{"compound": "monoclinic ZrO₂", "system": "F-Cl pair (Fᵢ–Cl_{O}), charge -1, spin 1/2, on the O site with 3 Zr at a mean 2.09 Å, about C1 symmetry, nucleus: Zr with 7 O at 2.04 to 2.35 Å and 1 Cl at 3.26 Å, 4.01 Å from the atom with the most spin", "method": "PBEsol on HSE06 geometries", "remark": "hardly checked against measurements for such a metal; the orbital term is left out, and may be large; the isotropic part lacks core polarization", "axial ⁹¹Zr hyperfine coupling b (A∥ = a + 2b) [MHz]": 1.36}